Computed values

Calculations on gaseous CFCl3 (name: trichlorofluoromethane) with ωB97M-V//ωB97X-D3(BJ) yield a Cl(3p) character of the hole left by vertical ionisation of 100 % and an rms radius of the hole orbital for vertical ionization of 2.0 Å.

Calculations on gaseous WEtCl5 (name: pentachloro(ethyl)tungsten) with ωB97M-V//ωB97X-D3(BJ) yield a Cl(3p) character of the hole left by vertical ionisation of 54 %, a C(2p) character of the hole left by vertical ionisation of 24 %, a W(5d) character of the hole left by vertical ionisation of 13 %, a H(1s) character of the hole left by vertical ionisation of 6 % and an rms radius of the hole orbital for vertical ionization of 2.1 Å.

Calculations on gaseous TiCl3(OH) (name: trichloro(hydroxo)titanium) with ωB97M-V//ωB97X-D3(BJ) yield a Cl(3p) character of the hole left by vertical ionisation of 100 % and an rms radius of the hole orbital for vertical ionization of 2.3 Å.

Calculations on gaseous LaCl3(C2H4) (name: trichloro(ethylene)lanthanum) with ωB97M-V//ωB97X-D3(BJ) yield a Cl(3p) character of the hole left by vertical ionisation of 96 % and an rms radius of the hole orbital for vertical ionization of 2.7 Å.

With ωB97M-V//ωB97X-D3(BJ), we obtain for gaseous GeF3Cl (name: chlorotrifluorogermane) a Cl(3p) character of the hole left by vertical ionisation of 92 %, a F(2p) character of the hole left by vertical ionisation of 5 % and an rms radius of the hole orbital for vertical ionization of 1.3 Å.

With ωB97M-V//ωB97X-D3(BJ), we obtain for gaseous AuCl(NH3) (name: amminechlorogold) a Cl(3p) character of the hole left by vertical ionisation of 75 %, an Au(5d) character of the hole left by vertical ionisation of 23 % and an rms radius of the hole orbital for vertical ionization of 1.6 Å.

Calculations on gaseous SbCl3(NH3) (name: amminetrichloroantimony) with ωB97M-V//ωB97X-D3(BJ) yield a Cl(3p) character of the hole left by vertical ionisation of 46 %, a Sb(5s) character of the hole left by vertical ionisation of 20 %, a Sb(5p) character of the hole left by vertical ionisation of 19 %, a N(2p) character of the hole left by vertical ionisation of 11 % and an rms radius of the hole orbital for vertical ionization of 2.2 Å.

With ωB97M-V//ωB97X-D3(BJ), we obtain for gaseous Ga(SiCl3)Cl2 (name: dichloro(trichlorosilyl)gallium) a Cl(3p) character of the hole left by vertical ionisation of 67 %, a Si(3p) character of the hole left by vertical ionisation of 11 %, a Ga(4s) character of the hole left by vertical ionisation of 6 %, a Ga(4p) character of the hole left by vertical ionisation of 6 %, a Si(3s) character of the hole left by vertical ionisation of 5 % and a portion of the vertically ionised orbital falling outside the shells occupied in the free atoms of 6 %.